Computed values

DFT-LDA run on MnRu2PtNi4 [P4/mmm] finished: lowest Γ-point phonon frequency excluding acoustic modes (imaginary reported as negative) = 113.1 cm⁻¹
DFT (PBEsol) run on ZrPd3Ge2Si2 [Pm] finished: lowest Γ-point phonon frequency excluding acoustic modes (imaginary reported as negative) = 59.39 cm⁻¹